DFT results

cyclopentadienyl on RhAl(110) with mixed Al–Rh termination, surface cell area 1.77 nm² / rev-vdW-DF2 (remark: not checked against measurements) / mean reaction energy per adsorbate for forming the adlayer from CH4(g) and H2(g), at 0.6 nm⁻² 4.90 eV / mean reaction energy per adsorbate for forming the adlayer from CH4(g) and H2(g), at 1.1 nm⁻² 4.90 eV / mean reaction energy per adsorbate for forming the adlayer from CH4(g) and H2(g), at 1.7 nm⁻² 4.94 eV / mean reaction energy per adsorbate for forming the adlayer from CH4(g) and H2(g), at 2.3 nm⁻² 4.96 eV / mean reaction energy per adsorbate for forming the adlayer from CH4(g) and H2(g), at 2.8 nm⁻² 5.08 eV / mean reaction energy per adsorbate for forming the adlayer from CH4(g) and H2(g), at 3.4 nm⁻² 5.20 eV
clean, distorted cubic TaN(100) surface, C atom (bonded to 3 H and Si; one of 3 alike) of intact adsorbed SiMe3(NMe2), at a coverage of 0.65/nm² / r2SCAN on r2SCAN+rVV10 geometries (remark: the thin slab distorts; the surface is metastable, as it has a lower form; at best metastable, as a reacted form is lower) / C Bader charge (ground state) -0.78 e / range of initial-state C 1s core-level shifts among like atoms (max − min) 0.28 eV
AlSb, Zn at the Al position (Zn_{Al}) / HSE (remark: not checked against measurements) / most positive stable charge 0.00 e / lowest stable charge state -1 e
Si, complex formed by a substitutional Sb atom and the vacancy (Sb_{Si}–v_{Si}), charge -2, spin 1/2, about D3d symmetry, nucleus: Si with 4 Si at 2.36 to 2.38 Å, 3.95 Å from the atom with the most spin, mean of 6 alike / PBEsol on HSE06 geometries (remark: probably depends on the cell's size; sensitive to the k-mesh; rough, as it's sensitive to the k-mesh; the isotropic part lacks core polarization) / Fermi-contact hyperfine coupling a for silicon-29 -2.62 MHz / ²⁹Si anisotropic HFCC A_aniso (A∥ = A_iso + 2A_aniso) -0.84 MHz
O-covered Mo(110) (0.50 ML, threefold sites, 2×1), C atom (in C8H8O2Ru; bonded to H, 2 C and Ru; one of 2 alike) of reacted tricarbonyl(1,3-cyclohexadiene)ruthenium (split into C8H8O2Ru (on Mo and O) and CO (on Mo)), at a coverage of 0.89/nm² / PBEsol ΔSCF on r2SCAN+rVV10 geometries (remark: not checked against measurements; other products may be lower) / core-level C 1s binding-energy shift (relative to C bonded to H, 2 C and Ru in gaseous Ru(chd)(CO)3, 1.41, 1.43 and 2.19 Å from its heavy neighbours, after adding the adsorbate-free surface's work function) -2.03 eV
β-Si3N4(0001) with 6.0 NH2 and 6.0 NH per nm², band of the N-H stretch of hydrogen-bonded NH bonded to two Si (one mode per cell) at the reacting site after the step N-H* + SiH3(NiPr2) → N-SiH3* + HNiPr2, 1.5 nm² cell / GGA-PBEsol (remark: such values missed their lab check in r2SCAN+rVV10; the product may have lower forms) / ν̃_harm 3195 cm^-1
V_O–H complex near the a-Al2O3/a-InGaZnO4 interface, at a depth of 1.2 Å in amorphous Al2O3 from interface 1 / TASK (remark: one site in one model; shallow levels aren't counted; the passivant doesn't stay bonded at the defect; includes a wider rearrangement of the stack) / stable charge state at the VBM of amorphous InGaZnO4 3 e / thermodynamically stable charge state for E_F at the a-InGaZnO4 CBM 1 e
Ti2AlC in P63/mmc, no. 194, B interstitial (B_{i}), lowest-energy site, B coordinated by 3 Al / r²SCAN / energy quantum of the softest of the three localised boron vibrations with the host held fixed 14 meV / second-lowest of the three local vibrational mode energies of B (host atoms fixed) 65 meV / highest B vibrational frequency ħω in the rigid-lattice approximation 65 meV
YMg4Cu in Cmmm, r2SCAN structure, axes c < a < b / PBEsol + Boltzmann transport with a constant mean free path (remark: the same calculation in r2SCAN missed its lab check; a component's sign depends on the scattering that is assumed; so anisotropic that a polycrystal's value can lie far from the mean) / initial slope dρ_H/dB of the ordinary Hall resistivity for B ∥ a at 295 K (negative if electron-like) -0.600 ×10⁻¹⁰ m³/C / low-field Hall coefficient R_0 for H ∥ b at T = 295 K 0.481 ×10⁻¹⁰ m³/C / weak-field ordinary Hall constant at 295 K for a c-axis field (positive if hole-like) -5.21 ×10⁻¹⁰ m³/C / low-field ordinary Hall constant at 295 K, averaged over field directions (positive if hole-like) -1.78 ×10⁻¹⁰ m³/C
low-density a-InGaZnO4 (ρ = 4.75 g/cm³), O atom (bonded to 1 In and 2 Ga; 3.93 Å from the defect) at interstitial H (charge -1; as a hydroxyl; nearest metals Ga at 2.4 Å, In at 2.5 Å, Zn at 2.7 Å, In at 2.9 Å and In at 3.0 Å) / r²SCAN (remark: such values missed their lab check; a learned potential made the glass; metals trap two of the electrons, and in HSE06 such forms are almost never as stable as charge +1) / C_Q(¹⁷O) 5.40 MHz / quadrupole asymmetry parameter η 0.25
a-HfO2 (6.7 OH/nm²), C atom (bonded to H, 2 C and Hf; one of 5 alike) of intact adsorbed HfCp(NMe2)3, at a coverage of 0.84/nm² / r2SCAN ΔSCF on r2SCAN+rVV10 geometries (remark: not checked against measurements; one small patch, and a learned potential made the glass; at best metastable, as a reacted form is lower; a bond of the surface opens) / C 1s XPS chemical shift vs. C bonded to H, 2 C and Hf in the free HfCp(NMe2)3 molecule -0.70 eV / initial-state part of the C 1s shift (relative to C bonded to H, 2 C and Hf in gaseous HfCp(NMe2)3) 0.06 eV / final-state (screening) part of the C 1s shift (relative to C bonded to H, 2 C and Hf in gaseous HfCp(NMe2)3) -0.76 eV
zircon-type HfSiO4, B interstitial (B_{i}), under the most favourable growth conditions for the dopant, Δμ_B = -0.15 eV relative to the elemental phase / r2SCAN with HSE06 band edges (remark: a lower state may be missing; an unsure finite-size correction; not checked against measurements) / ΔE_f(q = +3) with the Fermi energy at the VBM -7.91 eV / defect formation energy at mid-gap 2.96 eV